At the DFT-HSE06 level, a cubic YScZnIn(110) slab (F-43m, no. 216) (slab thickness = 5.0 Å) shows an average DOS within approximately ±0.2 eV of the Fermi level of 0.983 states/eV per atom. According to TASK, an orthorhombic Hf6CN5(010) slab (Cmmm, no. 65) (slab thickness = 13.6 Å) has an average DOS within approximately ±0.2 eV of the Fermi level of 0.229 states/eV per atom. According to DFT-PBEsol, a hexagonal TiNi2(10-10) slab (P63/mmc, no. 194) (slab thickness = 12.2 Å) has an average DOS within approximately ±0.2 eV of the Fermi level of 1.358 states/eV per atom. According to DFT-HSE06, tetragonal ZrTiAg (I4mm, no. 107) has an average DOS within approximately ±0.2 eV of the Fermi level of 0.371 states/eV per atom and an average Fermi velocity of 4.889 10⁵ m/s. According to r²SCAN-L, monoclinic Hf3WC4 (C2/m, no. 12) has an average DOS within approximately ±0.2 eV of the Fermi level of 0.291 states/eV per atom. At the AM05 level, tetragonal Ru2CuAl3 (P4/mmm, no. 123) shows an average DOS within approximately ±0.2 eV of the Fermi level of 0.373 states/eV per atom. At the DFT-r2SCAN level, a (110) film of Y2PtIn (about 10 Å thick (on the ordered crystal's own axes), with Ga for the outermost In) shows an average DOS within approximately ±0.2 eV of the Fermi level of 0.591 states/eV per atom. At the vdW-DF3-opt1 level, a trigonal Mo2Ru3Ni(11-20) slab (P3m1, no. 156) (slab thickness = 8.1 Å) shows an average DOS within approximately ±0.2 eV of the Fermi level of 1.197 states/eV per atom. According to vdW-DF2, tetragonal Co2PtNi2Al5 (P4/mmm, no. 123) has an average DOS within approximately ±0.2 eV of the Fermi level of 0.455 states/eV per atom. According to r²SCAN+rVV10, an orthorhombic Ti3Ru(010) slab (Immm, no. 71) (slab thickness = 8.9 Å) has an average DOS within approximately ±0.2 eV of the Fermi level of 1.058 states/eV per atom. At the DFT-r2SCAN level, the (110) surface of RuPtNi2 (P4/mmm) (5.6 Å film) (remark: doubtful) shows an average DOS within approximately ±0.2 eV of the Fermi level of 1.341 states/eV per atom. According to DFT-HSE06, a monoclinic ZrTiN(010) slab (C2/m, no. 12) (slab thickness = 9.5 Å) has an average DOS within approximately ±0.2 eV of the Fermi level of 0.560 states/eV per atom. At the BLYP level, a monoclinic Zr2NiCu(010) slab (P21/m, no. 11) (slab thickness = 8.3 Å) shows an average DOS within approximately ±0.2 eV of the Fermi level of 1.005 states/eV per atom. According to DFT (LDA), the (110) surface of NbMnRuIr (F-43m) (8.7 Å film) has an average DOS within approximately ±0.2 eV of the Fermi level of 0.808 states/eV per atom, a DOS spin polarization near E_F of 21.71 % and a maximum local spin moment of 3.515 Bohr magnetons. At the DFT-r2SCAN level, a hexagonal AlTiSiN(10-10) slab (P63mc, no. 186) (slab thickness = 12.3 Å) (remark: doubtful: the cells may differ in a second way, such as a distortion that only some of them made, so their differences needn't come from the stated change) shows an average DOS within approximately ±0.2 eV of the Fermi level of 0.498 states/eV per atom. According to mBEEF, tetragonal Zr8Si (I4/mmm, no. 139) has an average DOS within approximately ±0.2 eV of the Fermi level of 0.961 states/eV per atom.